Simulation summary

Bi2Sb2S3Se3, two-dimensional structure by HSE06 (remark: doubtful) → ionization energy 5.95 eV
Hf5C4N (space group I4/m), (001) surface, 9.2 Å film by optPBE-vdW → WF 3.69 eV
PtRhFe4 (space group F-43m, no. 216), neutral Rh-on-Pt antisite (RhPt), 24-atom simulation cell by mBEEF → density of states within about 0.4 eV of the Fermi energy 0.754 states/eV per atom, spin polarization ratio near the Fermi energy -38.47 %, net spin magnetic moment per cell 49.54 μ_B, largest single-site spin moment (m_max) 2.843 μ_B
IrCaO3 (space group P6322, no. 182), Rh-on-Ir substitution (RhIr), 1/6 substitution by r2SCAN → density of states within about 0.4 eV of the Fermi energy 0.397 states/eV per atom
Sn4InPd3La2 (space group P-4m2, no. 115), neutral In-on-Sn antisite (InSn) (site 1 of 3), 30-atom supercell, elemental reference states by BEEF-vdW (remark: doubtful: it includes the strain energy of another functional's geometry) → formation energy E_f 0.10 eV
SrPtAs (space group P-6m2), (11-20) surface, 8.5 Å film by HSEsol → density of states within about 0.2 eV of the Fermi energy 0.560 states/eV per atom
FeSrBa2O6(100) surface (space group I4/m, no. 87), film 8.8 angstroms in thickness by r2SCAN (remark: doubtful) → surface formation energy 1.02 J/m2
HfYN2 (space group R-3m, no. 166) by r2SCAN+SOC → cell volume per atom 12.9 Å^3/atom
Ga2Zn2Ca2Sr(11-20) surface (space group R-3m, no. 166), film 6.7 angstroms in thickness by HSE06 → density of states within about 0.2 eV of the Fermi energy 0.652 states/eV per atom
ZnNiRh4(010) surface (space group C2/m, no. 12), film 11.8 angstroms in thickness by LDA (remark: doubtful: it includes the strain energy of another functional's geometry) → surface formation energy 3.05 J/m2
YBiO4 (space group C2/c) by vdW-DF-C09 → me* 0.32 m_e
CuYBaSe3 (space group P21/m, no. 11) by HISS → theoretical minimum direct energy gap 1.863 eV
V4GeSiN2 (space group P-6m2, no. 187), neutral vanadium-site vacancy (v_V) (site 2 of 2), 32-atom supercell, elemental reference states by r2SCAN+SOC (remark: doubtful: it includes the strain energy of another functional's geometry) → formation energy E_f 1.12 eV
Sr2GeO4 (space group I4/mmm), neutral Ge interstitial, 35-atom cell, from the pure elements by HSE06 (remark: doubtful: it includes the strain energy of another functional's geometry) → formation energy E_f 6.49 eV
BeAg2SnSe4 (space group I-4) by PBEsol → formation energy from the elements -0.34 eV per atom
NpOI (space group P4/nmm, no. 129) by sX-LDA → magnetization M 1.33 μB/atom
Zr4N5(001) surface (space group C2/m, no. 12), film 6.8 angstroms in thickness by HSE06 → WF 3.59 eV
AlCr4Te8(001) surface (space group F-43m, no. 216), film 16.6 angstroms in thickness by r2SCAN → surface formation energy 0.25 J/m2
Zn2Sr, (10-11)-oriented film, approximately 14 Å thick, with Eu on the outermost Sr sites by r2SCAN → WF 2.84 eV
Ag2AuGaF6 (space group C2/m) by SevenNet-l3i5 (machine-learned potential) → Voigt–Reuss–Hill shear modulus 13.44 GPa, Young's modulus (Voigt–Reuss–Hill average) 36.42 GPa, polycrystalline Poisson's ratio ν (Hill average) 0.355, vL (polycrystal) 3.029 km s⁻¹, vt (polycrystal) 1.438 km s⁻¹, ΘD (elastic) 194.3 K
Zn4Ca5Ge(110) surface (space group P4/mmm, no. 123), film 5.1 angstroms in thickness by HSEsol (remark: doubtful: it includes the strain energy of another functional's geometry) → surface formation energy 0.67 J/m2
Zn2NiCo(110) surface (space group Fm-3m, no. 225), film 6.0 angstroms in thickness by PBEsol+DMFT → max. long-lived d moment (PM state) 0.872 μ_B, instantaneous d-shell moment (maximum over sites) 1.478 μ_B, quasi-particle mass in units of the bare band mass 2.522
CaH2F4(010) surface (space group Fddd, no. 70), film 12.6 angstroms in thickness by HSE06 → slab thickness between the outermost nuclei 11.54 Å, shortest nearest-neighbor distance 1.030 Å
MgAg3Ga3 (space group R-3), neutral Ag vacancy, 28-atom cell, from the pure elements by r2SCAN → formation energy E_f 0.38 eV